Crystal; Space group; System; Functional; Remark; Result; observed
rhombohedral Mg2PH; #166; -; vdW-DF; without LO-TO splitting; top zone-centre optical mode 1623 cm-1; -
ZrTaV2Ge2; P4mm; -; r2SCAN meta-GGA; -; volume per atom 15.9 A^3/atom; -
cubic HfAuCuIn; #216; -; r2SCAN meta-GGA; -; volume per atom 17.7 A^3/atom; -
tetragonal TiSiC2; #115; -; PBEsol on HSE06 bands + SOC; -; "one-third of the trace of the hole mobility tensor at 300 K 196.2 cm²/Vs; basal-plane hole mobility at 300 K 119.9 cm²/Vs"; -
orthorhombic HgTe; #62; -; r²SCAN+D3(BJ); -; "crystal density 8.178 g/cm³; average nearest-neighbor distance 2.754 Å; a-axis lattice constant 9.252 Å; unit-cell parameter b 4.505 Å; lattice parameter c 6.395 Å; avg. distance from Te to its 3 NNs 2.779 Å"; HgTe (F-43m): density = 8.17 g/cm³
Li3Tl2Br5; C2/m; -; optB88-vdW; -; volume per atom 27.6 A^3/atom; -
tetragonal MgZrZn; #129; -; HSE06 hybrid DFT; -; volume per atom 19.8 A^3/atom; -
rhombohedral CdCN2; #166; +0.8% biaxial strain in the (11-20) plane; DD-RSH-CAM; -; calculated minimum direct band gap 4.398 eV; -